Simulation summary

Ru3Al2Si2 [I4/mmm] was studied in r2SCAN meta-GGA, where its formation energy equals -0.7 eV/atom.
Within DFT (PBEsol), SrNi3S4 [I-42m] is found to have a formation energy of -0.7 eV/atom.
Tl2PtBr4 [Cmmm] was studied in rev-vdW-DF2, where its formation energy equals -0.5 eV/atom.
Within DFT (PBEsol), LiPdH [P4_2/mmc] is found to have a formation energy of -0.4 eV/atom.